DFT results

formula  case  theory  remark  transition level above valence band of amorphous InGaZn4O7 (+1/-1) [eV]
interstitial F near the interface of amorphous HfO2 on amorphous InGaZn4O7  0.4 Å into the amorphous InGaZn4O7 from interface 2, bonded to 2 Hf at charge +1, bonded to 1 Hf at charge -1  HISS  one site in one model; includes a wider rearrangement of the stack; involves a charge at which the stack's own anions bond to each other; the defect moves or rebonds away from this site; its depth differs with its charge; the same calculation in HSE06 missed its lab check  2.14